{"compound": "reaction Ni(tmeda)Cl2(g) + 2 Al(C2H5)3(g) → Ni(s) + 2 Al(C2H5)2Cl(g) + tmeda(g) + C2H4(g) + C2H6(g)", "system": "tmeda: tetramethylethylenediamine", "method": "rev-vdW-DF2", "remark": "this method missed its lab check, putting depositions too far uphill", "ΔG at 200 °C with each gas at 1 bar [eV]": -3.24, "ΔG at 300 °C with each gas at 1 bar [eV]": -3.54, "ΔG at 400 °C with each gas at 1 bar [eV]": -3.84}
{"compound": "reaction Ru(Me-amd)2(CO)2(g) → Ru(s) + 2 CH3NC(CH3)NCH2(g) + 2 CO(g) + H2(g)", "system": "Me-amd: N,N'-dimethylacetamidinate", "method": "RPBE//rev-vdW-DF2", "remark": "this method missed its lab check, putting depositions too far uphill", "ΔG at 300 °C with each gas at 1 bar [eV]": -0.09}
{"compound": "the reaction 9/4 MoSi2(s) + Mo(PF3)6(g) → 11/4 MoP2(s) + 1/2 MoP(s) + 9/2 SiF4(g)", "method": "r2SCAN+rVV10//rev-vdW-DF2", "remark": "this method missed its lab check, putting depositions too far uphill", "ΔG at 200 °C with each gas at 1 bar [eV]": -16.79, "ΔG at 300 °C with each gas at 1 bar [eV]": -17.26, "ΔG at 400 °C with each gas at 1 bar [eV]": -17.73}